First-principles data

Sr3ZrHfSnO9 [Amm2] | PW91 (remark: doubtful: the cell and its end members may not have kept one structure) | energy of mixing ΔE_mix (reference states: Sr3ZrSn2O9 and Sr3ZrHf2O9, both in space group Cmmm): -6.812 meV/atom